HfPt2S3Se3 (Cm), sheet, 1 layer by vdW-DF-C09 (remark: doubtful) → valence band maximum below the vacuum level 5.66 eV
Al4NP3(11-20) surface (R3m), 5.5 Å film by HSE06 → valence band maximum below the vacuum level 5.92 eV